LiAuI4 (space group P21/c); optB86b-vdW; computed bandgap: 0.55 eV
K₃Y(BO₃)₂ (space group Pnnm); HSE06; computed bandgap: 4.87 eV
Hf₃Ni₂Si₃ (space group Cmcm); PBE; computed bandgap: 0.00 eV
Pb₂PdBr₆ (space group P2₁/c); r²SCAN+rVV10; computed bandgap: 1.06 eV
Tl3(CO3)F (space group P63/m); HSE06; computed bandgap: 3.57 eV
Li3SiBO5 (space group P1); HSE06; computed bandgap: 7.64 eV
double perovskite La₂MgGeO₆; PBE; computed bandgap: 4.22 eV
Ra₂AcTaO₆ (space group P1); r²SCANh; computed bandgap: 4.54 eV
sodium tetraiodoindate (space group P2/c); r²SCAN+rVV10; computed bandgap: 1.62 eV
cadmium selenite (space group P2₁3); r2SCAN; computed bandgap: 3.48 eV
Li₂CoTiO₄ (space group P2/m); r²SCAN+U; computed bandgap: 1.82 eV
LaBN₂ (space group R3̄c); an optimally tuned hybrid with spin-orbit coupling; computed bandgap: 3.20 eV